First-principles data

S [P2_1/c], P = 6 GPa / HSE12s / calculated band gap: 2.75 eV [measured: S (Fddd) at ambient pressure: band gap = 2.65 eV (298 K)]
Ba2PtPdGe4 [Amm2] / MS-B86bl / calculated band gap: 0.00 eV
Hf3CoNi2Si3 [P3m1] / TPSS / calculated band gap: 0.00 eV
Ca3HfZrO7 [I4mm] / evGW0@r2SCAN / calculated band gap: 5.23 eV